At the DFT-r2SCAN level, an H atom (neighbours In at 1.81 Å (which has 4 O), Zn at 1.88 Å (3 O); nearest O at 2.62 and 2.70 Å) at an O vacancy holding two H (charge 0; as two H on metals; the missing O was bonded to 2 In and 2 Zn; nearest metals In at 2.0 Å, Zn at 2.2 Å, In at 2.3 Å, Zn at 2.5 Å and Zn at 3.5 Å) in reduced-density amorphous InGaZnO$_4$ (ρ = 5.53 g cm⁻³) (remark: such values missed their lab check, which had only other elements; a learned potential made the glass) shows a ²H C_Q of 0.052 MHz and a η (EFG) of 0.18.